Computed values

| Formula | Symmetry | Case | Theory | Remark | Result |
|---|---|---|---|---|---|
| ZrCu2Ag3 | Imm2 | - | DFT-r2SCAN | - | theoretical energy band gap 0.00 eV |
| trigonal BaGaBi | P3m1, no. 156 | - | DFT-PBEsol | - | E_f -0.63 eV/atom |
| hexagonal Ir₂SnPb | P6̄m2, no. 187 | - | SCAN+rVV10 | - | V/N 19.6 Å3/atom |
| cubic HfAuGa | F4̄3m, no. 216 | - | HLE16 | doubtful | hole effective mass (harmonic mean over directions) 0.666 m_0 |
| monoclinic NbMoIr₂Co₄ | C2, no. 5 | periodic 2/2 multilayer | DFT-r2SCAN | - | E_f -0.18 eV/atom |
| ScNi4Au | F-43m | - | DFT-HSE06 | doubtful: it includes the strain energy of another functional's geometry | E_f -0.34 eV/atom |
| LaFI₂ | - | nanosheet, bilayer, 180° twist, I on top of La | LDA (VWN) | - | theoretical lowest direct band-gap energy E_dir 2.546 eV |
| tetragonal LaNiCuSi₂ | P4/nmm, no. 129 | - | OFR2 | doubtful: it includes the strain energy of another functional's geometry | E_f -0.71 eV/atom |
| WSTe | - | sheet | DFT-r2SCAN | - | theoretical energy band gap 1.34 eV |
| tetragonal Ta₂Pd | P4/nmm, no. 129 | - | DFT-r2SCAN | - | R at 589 nm 56.20 %; k (589 nm) 3.417; real refractive index (193 nm) 1.565 |
| monoclinic AgCuAl₂Se₂Te₂ | C2, no. 5 | - | DFT-r2SCAN | - | E_f -0.56 eV/atom |
| trigonal FrKAg₂Te₂ | P3̄m1, no. 164 | - | PET-MAD-S 1.6 (machine-learned potential) | - | c44 10.73 GPa; Poisson's ratio (Voigt–Reuss–Hill average) 0.262; isotropic aggregate V_P 2.701 km s⁻¹; speed of sound (shear waves, polycrystal) 1.534 km s⁻¹; Debye temperature derived from elastic moduli 154.2 K |